When β-carborundum (under 5 GPa pressure) is calculated with GW (G0W0 from PBEsol), the calculated band gap is 2.2 eV. Measurements on SiC (3C, F-43m) at ambient pressure find a band gap of 2.36 eV (approximate).
We ran GW (G0W0 from PBEsol) on KF (potassium fluoride) (Fm$\bar{3}$m) and found that its calculated band gap is 10.0 eV. In experiments on KF (Fm-3m), the band gap is 10.8 eV.
When AlN (aluminium nitride) is calculated with GW (G0W0 from PBEsol), the calculated band gap is 5.8 eV. When it is measured, the band gap is 6.2 eV (wurtzite, 298 K).
We ran GW (G0W0 from PBEsol) on CdTe (cadmium(II) telluride) (-0.5% (110) biaxial strain) and found that its calculated band gap is 1.3 eV. When unstrained CdTe (F-43m) is measured, the band gap is 1.45 eV (298 K).
When sobolevskite (PdBi) (P6$_3$/mmc) (cell parameters taken from PdTe) is calculated with GGA-PBEsol, the calculated band gap is 0.0 eV. In experiments on unstrained PdBi (orthorhombic, Cmc21), the band gap is 0 eV (a metal, no gap).
We ran GW (G0W0 from PBE) on K2Pt (Fm-3m) and found that its calculated band gap is 2.5 eV.
When ScInYN3 (P3m1) is calculated with GGA-PBEsol, the calculated band gap is 1.1 eV.
We ran DFT-LDA on IrCu$_2$ (I4/mmm) and found that its calculated band gap is 0.0 eV.